{"compound": "GaCdMn2", "space_group": "P4/mmm", "method": "LDA", "energy of formation [eV/atom]": 0.3}
{"compound": "V2TiSrO8", "space_group": "P-3m1", "system": "initial space group P-3m1", "method": "HSE06", "energy of formation [eV/atom]": -2.9}
{"compound": "Ru21B6Sn2", "space_group": "Fm-3m", "method": "r2SCAN", "energy of formation [eV/atom]": -0.1}
{"compound": "ZnHg5Se5Te", "space_group": "Pmm2", "method": "r2SCAN", "energy of formation [eV/atom]": -0.3}
{"compound": "SnK2I6", "space_group": "P21/c", "method": "PBEsol", "energy of formation [eV/atom]": -1.1}
{"compound": "Pt8Pd2CoMn", "space_group": "I4mm", "method": "r2SCAN", "energy of formation [eV/atom]": -0.1}
{"compound": "cubic GeTe", "space_group": "Fm-3m", "method": "MACE-MPA-0 (machine-learned potential)", "energy of formation [eV/atom]": -0.1, "measured": "GeTe (R3m): formation enthalpy -7.8 kcal/mol (298 K)"}
{"compound": "RuLaLi2O6", "space_group": "Fm-3m", "method": "BEEF-vdW", "energy of formation [eV/atom]": -1.5}